Computed values

crystal	case	method	remark	Ru 3d5/2 core-level binding energy (CLBE, Fermi-level reference, aligned to one measured peak) [eV]	Ru 3d5/2 CLS relative to the substrate component [eV]	Ru 3d5/2 CLS in the initial-state approximation, relative to the substrate peak [eV]	final-state relaxation term in BE(Ru 3d5/2) − BE(substrate Ru 3d5/2) [eV]
bare Ru(0001) surface	surface Ru atom (bonded to H and 9 Ru; level with the adsorbate-free surface's top heavy atom) beside reacted EtI (split into C2H5 (on Ru) and I (on Ru)), adsorbed at an areal density of 0.99/nm²	r2SCAN ΔSCF on r2SCAN+rVV10 geometries	its lab check passed, but had no case like this; other products may be lower	279.65	-0.34	-0.29	-0.05